Calculated properties

r2SCAN+rVV10 run on H-terminated Si(110), reaction H* + H* → H2(g) (recombinative desorption) at two top atoms that face each other across a trough (Si-H and Ge-H), surface cell area 1.25 nm² finished: H-H distance at the transition state (a bond that the reaction forms) = 0.77 Å, Si-H distance at the transition state (a bond that the reaction breaks) = 2.48 Å, Ge-H distance at the transition state (a bond that the reaction breaks) = 2.52 Å, lower bound on the transition state's imaginary frequency = 265 cm-1
r2SCAN+rVV10 run on H-terminated (110) face of diamond, reaction H* + H* → H2(g) (recombinative desorption) at two bonded surface atoms (C-H and C-H), surface cell area 1.07 nm² (remark: its electronic state is in doubt; the saddle may be that of another motion) finished: H-H distance at the transition state (a bond that the reaction forms) = 1.98 Å, C-H distance at the transition state (a bond that the reaction breaks, shorter of two) = 1.10 Å, C-H distance at the transition state (a bond that the reaction breaks, longer of two) = 3.12 Å, lower bound on the transition state's imaginary frequency = 224 cm-1